Calculated properties

a shorted capacitor of polar (Pca21) HfO2 (001) between O-ended IrO2(100) electrodes, 8 cation planes thick, rutile IrO2 strained to fit the film, abrupt single-domain model, polarization counted from cubic fluorite, polarized from bottom to top, with one O moved from the film's outermost layer into the electrode at the top interface, one per 79 Å², neutral cell / LDA on r2SCAN+rVV10 geometries (remark: the same calculation in r2SCAN+rVV10 missed its lab check; the electrode is strained by up to 5.1%; the film became distorted at an interface) / energy to move that O into the electrode: 6.07 eV